Calculated properties

1. NiWO4 (P2/c), Fe substituting for Ni, 1 in 4: PBE0-1/3 theoretical highest occupied to lowest unoccupied eigenvalue gap 2.879 eV, net spin magnetic moment per cell 10 μB, largest atomic spin magnetic moment 3.664 μB
2. AuCu(110) surface (Pm-3m, #221), 4.3 Å film: HSE06 theoretical energy gap 0.00 eV
3. Cu3O2F2 (P21/c, #14): HSE06 largest atomic spin magnetic moment 0.778 μB
4. HfTiMoCo(110) surface (F-43m, #216), 8.8 Å film: HSE06 theoretical energy gap 0.00 eV
5. Sc5ZrRh4(110) surface (P4/mmm, #123), 9.0 Å film: r²SCAN surface energy σ 1.61 J m-2
6. CaMgAl4 (F-43m, #216), Sr at the Ca position, 1 in 8: HSE06 (remark: doubtful) density of electronic states g(E) within roughly 0.4 eV on either side of the Fermi level 0.454 states/eV per atom
7. PdNi7 (Fm-3m, #225), neutral Pd antisite on the Ni site (next to 12 Ni), 32-atom cell, Ni-rich: PET-OMat-S (machine-learned potential) ΔE_f -0.28 eV
8. In3Ga2P3Sb2 (Cm), Al substituting for Ga (next to 2 P and 2 Sb), 1 in 6: r²SCAN theoretical largest E_g near the Fermi energy 0.416 eV, theoretical highest occupied to lowest unoccupied eigenvalue gap 0.416 eV
9. Zr6GeSb2 (P-62m): r²SCAN ΔE_f -0.81 eV atom⁻¹
10. YRu4P2 (P42/mnm), (001) surface, 5.6 Å film: PBEsol surface energy σ 2.51 J m-2
11. ScPd4As2 (P42/mnm, #136), Si at the As position, 1 in 8: r²SCAN density of electronic states g(E) within roughly 0.4 eV on either side of the Fermi level 0.541 states/eV per atom
12. SrScPt2Zn(100) surface (I-4m2, #119), 4.2 Å film: PBEsol WF 3.33 eV
13. MgAgZn2Se4 (I-42m), Hg substituting for Zn, 1 in 8: r²SCAN density of electronic states g(E) within roughly 0.4 eV on either side of the Fermi level 0.522 states/eV per atom
14. CaFe2BiO6 (R3, #146): r²SCAN lattice parameter along the a axis 5.460 Å, c-axis length 13.36 Å
15. barium chromate (BaCrO4) (Cmcm, #63): PET-MAD-S 1.6 (machine-learned potential) (remark: without LO-TO splitting) highest-frequency Γ mode without LO–TO splitting 915 1/cm
16. Rh3Ga(111) surface (Pm-3m, #221), 13.1 Å film: OFR2 density of electronic states g(E) within roughly 0.2 eV on either side of the Fermi level 1.278 states/eV per atom